Calculated properties

r2SCAN run on molybdenite (MoS2) in P63/mmc, point defect H_i, 2H polytype, at the measured lattice, charge +1, C3v symmetry finished: bond length r(H–S) in the defect centre = 1.363 angstrom, total spin moment m_spin = 0 μB